[r²SCAN with hybrid band edges] 4H-SiC–a-Hf0.5Y0.5O1.5N0.17 interface (remark: a learned potential made the glass): hole barrier = 1.367 eV
[r²SCAN+rVV10] LaPb3(111)/InN(0001)A stack: shortest distance across = 2.34 Å, interface dipole = 0.38 eV
[r²SCAN+rVV10] Al3Sc(111) on Zr-ended ZrB2(0001) (aluminium diboride structure): work of separation = 3.47 J/m², work of adhesion (at most twice the metal's surface energy) = 3.00 J/m², contact angle = 0 degrees, spacing = 2.57 Å
[r²SCAN+rVV10] Ta(100)/Ca4As2O(001) stack: shortest distance across = 3.06 Å, interface dipole = 2.36 eV
[r²SCAN+rVV10] PdCu3(100)/CaO(100) stack (remark: this method failed a lab check: work of separation): work of separation = 1.02 J/m²
[a dielectric-dependent hybrid + SOC] La0.5Y0.5Al0.5Ga0.5O3/LaAlO3 heterostructure, pseudomorphic on La0.5Y0.5Al0.5Ga0.5O3(001) (remark: this method failed a lab check: barrier for electrons): electron barrier from the first layer into the second = -1.309 eV
[DFT-r2SCAN] a-ZrO2 covered by crystalline NbTiN2, with 7 O/nm² at the interface (remark: a learned potential made the glass): work function of the parted electrode = 6.637 eV
[r²SCAN+rVV10 with HSE06 band edges] CdTe(110)/ZrMo2O8(001): valence offset (film less substrate) = 3.03 eV, conduction offset (film less substrate) = -0.01 eV